Computed values

hexagonal SrCu3Ge2 (space group P6_3/mmc, no. 194) | GGA-PBEsol | near-Fermi-level density of states (DOS, window half-width ≈ 0.4 eV) 0.383 states/eV per atom
tetragonal MgV2O4 (space group I4_1/amd, no. 141), Ni_V, sublattice concentration 1/8 | r2SCAN+rVV10 | near-Fermi-level density of states (DOS, window half-width ≈ 0.4 eV) 0.460 states/eV per atom | spin polarization P close to the Fermi level -11.68 % | maximum site-projected spin moment 1.639 μ_B
ZrNi4Ag (space group F-43m), neutral Zr vacancy, 24-atom cell | GGA-PBEsol | near-Fermi-level density of states (DOS, window half-width ≈ 0.4 eV) 1.011 states/eV per atom | total spin magnetic moment of the cell 0.027 μ_B | maximum site-projected spin moment 0.002 μ_B
tetragonal TiTaCu (space group P4/nmm, no. 129) | BLYP | near-Fermi-level density of states (DOS, window half-width ≈ 0.4 eV) 0.913 states/eV per atom